{"formula": "ZrPdSn", "sg": "F-43m", "case": "+2% biaxial strain in the (111) plane", "xc": "PET-MAD-S 1.6 (machine-learned potential)", "lowest q = 0 optical phonon frequency ν_opt (minus sign if imaginary) [1/cm]": 163.8}
{"formula": "trigonal ZrSn₂S₂Se₄", "sg": "P3m1", "xc": "rVV10", "lowest q = 0 optical phonon frequency ν_opt (minus sign if imaginary) [1/cm]": 19.81}